Simulation summary

Compound  Symmetry  System  Functional  Remark  Isotropic HFCC of gold-197 [MHz]  ¹⁹⁷Au anisotropic hyperfine coupling b (A∥ = a + 2b) [MHz]
tetragonal SrTiO3  I4/mcm  Au on Ti's site, charge 0, spin 1/2, about C1 symmetry, nucleus: Au with 6 O at 1.98 to 2.15 Å, part of the defect and with the most spin  r²SCAN on HSE06 geometries  transition-metal guests' couplings missed their lab check; this charge is never the stable one; some of the distortion may be the host's own; the orbital term is left out, and may be large  -40.7  18.6
diamond cubic Si  Fd-3m  Au on Si's site next to interstitial Na, charge +1, spin 1/2, about Cs symmetry, nucleus: Au with 4 Si at 2.42 to 2.49 Å and 1 Na at 2.68 Å, part of the defect, 2.42 Å from the atom with the most spin  DD-PBE0 on HSE06 geometries  transition-metal guests' couplings missed their lab check; the ground state is unsure  -25.5  15.8